DFT results

We ran PBEsol on HSE06 geometries on vanadium (V, which isn't a vacancy) on Si's site next to a vacancy of C in 4H-SiC (space group P63mc) (4H polytype, charge +2, spin 1/2, on the hexagonal site of C and the quasi-cubic site of Si, about Cs symmetry, nucleus: Si with 4 C at 1.88 to 1.91 Å, 3.31 Å from the atom with the most spin) (remark: the isotropic part lacks core polarization) and found that its isotropic ²⁹Si hyperfine coupling a is -28.9 MHz and its axial ²⁹Si hyperfine coupling b (A∥ = a + 2b) is -1.87 MHz.
We ran DD-PBE0 on HSE06 geometries on a pair made of a substitutional Ga dopant and a Mn interstitial defect in diamond cubic silicon (space group Fd-3m, cubic) (charge +1, spin 5/2, about C3v symmetry, nucleus: Si with 4 Si at 2.35 to 2.36 Å, 4.48 Å from the atom with the most spin, mean of 6 alike) (remark: the isotropic part lacks core polarization) and found that its isotropic ²⁹Si hyperfine coupling a is -1.45 MHz and its axial ²⁹Si hyperfine coupling b (A∥ = a + 2b) is -0.26 MHz.